First-principles data

When La2AuSi in Amm2 is calculated with HISS+SOC, the calculated band gap is 0.00 eV.
We ran HSE06 on TiPd2 in I4/mmm (ε_[001] = -3%, uniaxial) and found that its calculated band gap is 0.00 eV.
When In4GaAs3Sb2 in R3m is calculated with HSE06, the calculated band gap is 0.00 eV.
We ran PBEsol on K2PbF2Cl2 in I4/mmm and found that its calculated band gap is 3.24 eV.
When TiCoZn in Cmcm is calculated with HSE06, the calculated band gap is 0.00 eV.
We ran PBEsol on CrRu2Zn in Fm-3m (under an applied pressure of 10 GPa) and found that its calculated band gap is 0.00 eV.
When ordered Si0.5Ge0.5 in C2/m is calculated with r²SCAN+SOC, the calculated band gap is 0.69 eV. Experimentally, Si0.5Ge0.5 (alloy, amorphous) has an optical gap of 1.45 eV (film, hydrogenated a-Si,Ge:H, about 50 at.% Ge, glow discharge, Tauc plot).
When V2NP in P6_3/mmc is calculated with PBEsol+DMFT, the calculated band gap is 0.00 eV.